With r²SCAN + T-matrix and Boltzmann transport, we obtain for sodium replacing zinc (Na_Zn) in IGZO [R3m] (ordered host, 1×10²⁰ defects per cm³ in charge state -1, excluding free-carrier scattering) (remark: this method missed its lab check on dopants that give free carriers; the defect's scattering is probably a little low; the change in the bonds probably reaches beyond the atoms calculated; the real, disordered material conducts heat much less well) a lattice thermal conductivity at 300 K (along c) of 16.3 W/(m K).
Calculations on the barium–barium complex (Ba_Hf–Ba_Hf) in monoclinic hafnium(IV) oxide (charge -1, spin 1/2, about C1 symmetry, nucleus: Ba with 9 O at 2.35 to 3.32 Å, part of the defect, 2.57 Å from the atom with the most spin) with PBEsol on HSE06 geometries (remark: this charge is never the stable one; the isotropic part lacks core polarization) yield an isotropic ¹³⁷Ba hyperfine coupling a of -6.52 MHz and an axial ¹³⁷Ba hyperfine coupling b (A∥ = a + 2b) of 0.41 MHz.
Calculations on the reaction Ru(CH2CHCH2)2(cod)* → Ru(CH2CHCH2)(CH2CCH2)(cod)* + H* on Ru(0001) precovered with 7.5 O per nm² (1.59 nm² cell, cod: 1,5-cyclooctadiene) with rev-vdW-DF2 (remark: this method missed its lab check on clean surfaces' barriers; it binds differently on the clean surface) yield an energy of the transition state less that on the clean surface, both relative to the gas of 0.59 eV.
Calculations on a C atom (in C2H3O; bonded to O and C, and to 3 Ti of the surface) of reacted acetic acid (split into C2H3O (on Ti) and OH (on Ti)) on bare Ti(0001) slab (adsorbed at an areal density of 0.84/nm²) with PBEsol ΔSCF on r²SCAN+rVV10 geometries (remark: its lab check passed, but had no case like this; other products may be lower) yield a core-level C 1s binding energy (from the Fermi level, calibrated to one measured line) of 284.64 eV.
With RPBE//rev-vdW-DF2, we obtain for the reaction SiH3SiHSiH3* → SiH3SiH* + SiH3* on Sc/Si-terminated ScSi(010) (axes c < a < b) (remark: not checked against measurements) a reaction energy (each species adsorbed separately) of -0.51 eV.
With r²SCAN with semicore states, we obtain for an O atom (bonded to 2 In and 2 Zn at 1.88 to 2.26 Å) in amorphous In-Zn-O with In:Zn = 1:1 (quenched structure 7, no defects) (remark: such values missed their lab check; a learned potential made the glass) a quadrupole coupling C_Q of ¹⁷O of 2.27 MHz.
With r2SCAN, we obtain for the hydrogen–hydrogen complex (H_i–H_i) in rhombohedral lanthanum aluminium oxide [R-3c] (charge +2, Ci symmetry, local vibrational mode: the 4th highest of 5, shared by the defect's H and H) a harmonic wavenumber of 1131 cm-1 and a harmonic wavenumber (D in place of H at both of the defect's H) of 808 cm-1.
Calculations on an isolated W adatom on Al(111) with 25% Ge in the top layer with r²SCAN+rVV10 (remark: this method missed its lab check on metal adatoms; the adatom is metastable, as it's lower once it enters or rearranges the surface; functionals disagree on its spin; the added element's arrangement is assumed) yield an adsorption energy from the free atom (negative if bound) of -4.054 eV.
With r²SCAN+rVV10//rev-vdW-DF2, we obtain for bond scission in SiFN(CH3)2* to give N(CH3)2* and SiF* on ZrSi2(021) with Si termination (axis convention c < a < b) (remark: the same calculation in rev-vdW-DF2 missed its lab check) an activation barrier from the adsorbed reactant of 0.66 eV.
Calculations on an O atom (bonded to 3 Ga; 3.85 Å from the defect) at interstitial H (charge +1; as a hydroxyl; nearest metals Ga at 2.4 Å, Ga at 2.4 Å, Ga at 2.6 Å, Ga at 2.7 Å and Ga at 3.4 Å) in Ga2O3 in the amorphous state with LAK on r²SCAN geometries (remark: such values missed their lab check; a learned potential made the glass) yield a quadrupole coupling C_Q of ¹⁷O of 5.05 MHz.
With r²SCAN on HSE06 geometries, we obtain for the tungsten–aluminum complex (W_Hf–Al_Zr) in hafnium zirconate [Pc] (polar orthorhombic phase, Hf and Zr in alternate (001) planes, charge -2, spin 3/2, about C1 symmetry, nucleus: O with 1 Hf at 2.10 Å, 1 W at 2.10 Å and 1 Zr at 2.11 Å, 2.1 Å from the atom with the most spin) a net spin on the atom (in its Voronoi cell) of 0.088 electrons.
With RPBE//rev-vdW-DF2, we obtain for the reaction Zr(MeCp)2(CH3)* → Zr(MeCp)2* + CH3* on Al-terminated D023-ZrAl3(110) (remark: this method puts whole depositions too far uphill) a reaction energy (each species adsorbed separately) of 0.02 eV.
With r²SCAN-D4//ωB97X-D3(BJ), we obtain for gaseous TaCl2(OH)⁻ (doublet, rearranged, anion of: dichloro(hydroxo)tantalum) an electronic energy of the quartet relative to the doublet of 0.13 eV.
Calculations on the reaction SiCl4 → SiCl3* + Cl* (dissociative adsorption) on clean tantalum (110) surface (periodic surface cell, 1.23 nm²) with r²SCAN+rVV10 (remark: other bonds change too) yield a zero-point correction to the reaction energy (from the separated reactants to the product) of 0.00 eV.
Calculations on the etch step *Al + *OH + HBr(g) → *Al-Br + H2O(g) (HBr turning OH into H2O) on hydroxylated α-Al2O3(0001) with surface densities of 5.1 nm⁻² terminal OH and 5.1 nm⁻² bridging OH (supercell cross-section 1.37 nm²) with r²SCAN+rVV10 (remark: not checked against measurements; a better way to the gas may need less; other bonds change too) yield a desorption energy of the gaseous product of 1.04 eV.
With r²SCAN ΔSCF on r²SCAN+rVV10 geometries, we obtain for a Hf atom (bonded to 3 N and C, and to 3 W of the surface) of intact adsorbed HfCp(NMe2)3 on bare W(110) slab (adsorbed at an areal density of 0.88/nm²) (remark: not checked against measurements; partly dissociated, with a bond stretched by over 18%; less sure for a transition metal in a compound) a core-level Hf 4f7/2 binding-energy shift (relative to Hf bonded to 3 N and 5 C in gaseous HfCp(NMe2)3, after adding the adsorbate-free surface's work function) of -0.54 eV, an initial-state part of the Hf 4f7/2 shift (relative to Hf bonded to 3 N and 5 C in gaseous HfCp(NMe2)3, after adding the adsorbate-free surface's work function) of 1.75 eV and a final-state (screening) part of the Hf 4f7/2 shift (relative to Hf bonded to 3 N and 5 C in gaseous HfCp(NMe2)3, after adding the adsorbate-free surface's work function) of -2.29 eV.